Simulation summary

According to PET-OMat-S (machine-learned potential), tantalum pentoxide (Ta2O5) (Pmmn) (ε_biax = -0.5% in the (100) plane) has an energy relative to the unstrained cell of 0.997 meV/atom and a mean in-plane stress, positive in tension of -2.335 GPa.
According to rev-vdW-DF2, a nanosheet of GeSb2S4 (ΔL/L_0 = +2.4% along the in-plane direction orthogonal to a shortest lattice vector, other dimensions clamped) has an energy relative to the unstrained cell of 2.847 meV/atom and a uniaxial stress, positive in tension of 2.069 N/m.